Calculated properties

[r²SCAN] AlIn₃N₃P (Cm, No. 8): atomic volume = 16.2 Å3/atom
[r²SCAN] Al₅Ga₅CdO₁₆ (Cm, No. 8), substitutional Ge impurity at the Ga site (site 3 of 4), 1/5 substitution: substitution energy = 2.86 eV